anatase titania (#141), Ti-site Cu, charge +2, spin 5/2, about Cs symmetry, nucleus: Cu with 6 O at 1.93 to 2.01 Å, part of the defect and with the most spin by PBEsol on HSE06 geometries (remark: transition-metal guests' couplings missed their lab check; a lower, rearranged state exists; the orbital term is left out, and may be large) → axial ⁶³Cu hyperfine coupling b (A∥ = a + 2b) -1.15 MHz
wurtzite zinc(II) oxide (#186), Cu–F complex (Cu<sub>Zn</sub>–F<sub>O</sub>), charge +1, spin 1/2, about Cs symmetry, nucleus: Cu with 3 O at 1.87 to 1.90 Å, part of the defect and with the most spin by r²SCAN on HSE06 geometries (remark: transition-metal guests' couplings missed their lab check; the orbital term is left out, and may be large) → axial ⁶³Cu hyperfine coupling b (A∥ = a + 2b) -235 MHz